First-principles data

| formula | symmetry | system | theory | maximum host-atom displacement [Å] |
|---|---|---|---|---|
| FePd12Ti3 | No. 187 | neutral point defect B(i), supercell of 48 atoms | r2SCAN | 0.101 |
| AlCaCu2 | No. 166 | neutral point defect H(i), supercell of 32 atoms | r2SCAN | 0.164 |
| CsRbTe3 | Cc | neutral Rb interstitial, 30-atom cell | PBEsol | 1.600 |
| YCuO3 | Pnma | neutral O vacancy (next to 1 Cu), 40-atom cell | r2SCAN | 0.233 |
| ordered Cd0.25Zn0.75Te | No. 115 | neutral point defect H(i), supercell of 32 atoms | r2SCAN | 0.513 |
| Hf2Pd | No. 227 | neutral point defect N(i), supercell of 24 atoms | r2SCAN | 0.050 |
| BaCdS2 | Pnma | neutral Cd vacancy, 32-atom cell | PBEsol | 0.477 |
| AlCoTi | No. 107 | neutral point defect Vac(Ti), supercell of 27 atoms | r2SCAN | 0.100 |
| CaBi2O6 | P42/mnm | neutral H interstitial, 36-atom cell | r2SCAN | 0.414 |
| Ca2S6Y3 | No. 12 | neutral point defect Xe(i), supercell of 33 atoms | r2SCAN | 0.243 |
| ordered TaPtSe2.5Te1.5 | No. 156 | neutral point defect Li(i), supercell of 36 atoms | r2SCAN+D3(BJ) | 0.119 |
| HfLa2O5 | No. 15 | neutral point defect Hf(i), supercell of 48 atoms | HSE06 | 1.115 |
| PtSn2Ti6 | No. 189 | neutral point defect Ti(i), supercell of 27 atoms | r2SCAN | 0.474 |
| ordered In0.4Ga0.6N | No. 8 | neutral point defect N(i), supercell of 30 atoms | r2SCAN | 0.761 |
| MnCo7 | Fm-3m | neutral C interstitial, 32-atom cell | r2SCAN | 0.153 |
| Cu3Ni | No. 123 | neutral point defect O(i), supercell of 32 atoms | r2SCAN | 0.174 |
| Ca2MnO7V | No. 8 | neutral point defect Ca(i), supercell of 33 atoms | HSE06 | 0.973 |
| I12NiSc7 | No. 148 | neutral point defect I(i), supercell of 40 atoms | r2SCAN | 1.183 |
| ordered Hf0.5Zr0.5S0.5Se1.5 | No. 164 | neutral point defect S(i), supercell of 48 atoms | r2SCAN+D3(BJ) | 1.060 |
| NaAuPbSe2 | P-1 | neutral Se interstitial, 30-atom cell | r2SCAN | 0.980 |
| Al2AsGa2N3 | No. 8 | neutral point defect Vac(Ga) (site 4 of 4), supercell of 32 atoms | r2SCAN | 0.742 |
| ordered Ga2.5Al0.5NP2 | No. 8 | neutral point defect P(Ga) (site 1 of 5), supercell of 36 atoms | r2SCAN | 0.321 |
| GeLaNi | No. 129 | neutral point defect La(i), supercell of 24 atoms | r2SCAN | 0.322 |
| Cu3La3Pd | No. 44 | neutral point defect Vac(Cu) (next to 2 Cu), supercell of 35 atoms | r2SCAN | 0.074 |
| C7Ta4Zr3 | No. 1 | neutral point defect C(i), supercell of 42 atoms | r2SCAN | 0.450 |
| Al2BAs3 | Imm2 | neutral B interstitial, 30-atom cell | r2SCAN | 0.775 |
| ordered CdS0.375Se0.375Te0.25 | No. 6 | neutral point defect H(i), supercell of 32 atoms | r2SCAN | 0.841 |
| Ba2ScTaO6 | Amm2 | neutral Ta interstitial, 30-atom cell | r2SCAN | 2.880 |
| Br6Li2Pd | No. 162 | neutral point defect Li(i), supercell of 27 atoms | r2SCAN+D3(BJ) | 0.130 |
| ORbTl | No. 12 | neutral point defect O(i), supercell of 36 atoms | r2SCAN | 0.235 |
| TiAu | P4/mmm | neutral H interstitial, 32-atom cell | r2SCAN | 0.156 |
| Ba2ThCu2Se5 | C2/m | neutral Th interstitial, 30-atom cell | r2SCAN | 1.485 |